DFT results

## tetragonal NF₆H (I4̄m2)
r²SCAN+D4 results
net magnetization: 0.00 μB per atom

## monoclinic cadmium monochloride (CdCl) (C2/m)
r²SCAN+rVV10 results
net magnetization: 0.00 μB per atom

## trigonal AlRu₂Si₂ (P3̄m1)
r²SCAN results
density ρ: 6.63 g cm⁻³
cohesive energy per atom: 5.53 eV atom⁻¹
density of states at the Fermi level: 0.563 per eV per atom

## hexagonal Ga₂Pt₃Sr (P6/mmm)
linear response in PBEsol results
λe-ph: 0.28